First-principles data

Q: What does PBEsol+SOC give for tetragonal ordered Hf$_{0.5}$Zr$_{0.5}$C (space group P4/mmm)?
A: The plasma energy (a) is 3.1 eV and the plasma energy (c) is 3.1 eV.